Calculated properties

reaction TiCpCl2* → TiCpCl* + Cl* on Si/Ti-terminated C54-TiSi2(131) (axes a < b < c) by rev-vdW-DF2 => stretched Ti-Cl bond length in the TS geometry (bond breaking) 3.76 Å, ν_imag of the transition state (magnitude, slab frozen) 44 1/cm, transition-state net Bader charge of the adsorbate -0.30 e, E_ZPE(TS) − E_ZPE(IS) -0.02 eV